With DD-PBE0 on HSE06 geometries, we obtain for a mercury dopant on an aluminum site in AlN (aluminium nitride) (charge 0, spin 1/2, about C3v symmetry, nucleus: Al with 4 N at 1.87 to 1.89 Å, 1.89 Å from the atom with the most spin, mean of 3 alike) (remark: the isotropic part lacks core polarization) an isotropic component of the aluminum-27 hyperfine interaction of -20.3 MHz and a ²⁷Al dipolar hyperfine coupling b (A_∥ = a_iso + 2b) of 0.64 MHz.